compound & symmetry & case & functional & remark & result & experimental value \\
\hline
Sc$_{3}$SeS$_{2}$ & Immm & - & MACE-MPA-0 (machine-learned potential) & - & lowest optical phonon at the zone centre (negative if imaginary) 62.83 cm⁻¹ & - \\
CaYIr4 & F-43m & - & DFT-r2SCAN & - & density of states within about 0.4 eV of the Fermi level 0.743 states/eV per atom & - \\
LaFe$_{2}$Ge$_{2}$ & I4/mmm & +1.6% axial strain in the [100] direction & DFT (LDA) & - & lowest optical phonon at the zone centre (negative if imaginary) 125.7 cm⁻¹ & - \\
Ni$_{4}$Zn$_{3}$Al & I4/mmm & pressure: 2.5 GPa & SevenNet-0 (machine-learned potential) & without LO-TO splitting & top optical phonon 305 cm⁻¹ & - \\
Ca$_{3}$ZnAl$_{3}$Ge$_{2}$ & P-62m & - & PET-OMat-S (machine-learned potential) & - & shear modulus (Hill average) 40.48 GPa; Young's modulus (Hill average) 97.33 GPa; elastic constant C11 99.30 GPa; elastic constant C12 34.05 GPa; elastic constant C13 27.93 GPa; elastic constant C33 111.9 GPa & - \\
TaMn & Pm-3m & - & DFT-r2SCAN & without LO-TO splitting & top optical phonon 234 cm⁻¹ & - \\
stannic sulfide & Pbcn & - & rMS-RPBEl & - & calculated band gap 0.00 eV & SnS2 (P-3m1): band gap = 2.1 eV (n-type) \\
Al$_{2}$ZrO$_{5}$ & Cmcm & - & DFT-r2SCAN & without LO-TO splitting & top optical phonon 857 cm⁻¹ & - \\
In$_{4}$TeSe$_{2}$S & Pm & - & EV93 & - & calculated band gap 0.99 eV & - \\
Li$_{2}$H$_{6}$PtO$_{6}$ & P-3 & - & BEEF-vdW & - & lowest optical phonon at the zone centre (negative if imaginary) 101.9 cm⁻¹ & - \\
NbAuB & P-62m & cell parameters taken from NbNiB & DFT-PBEsol & - & mean distance to the nearest neighbour 2.263 Å; mean distance from the Au site to its 12 nearest neighbours 2.492 Å & - \\
PdCuS$_{2}$ & Pmna & - & PET-OMAD-S (machine-learned potential) & - & bulk modulus 86 GPa & - \\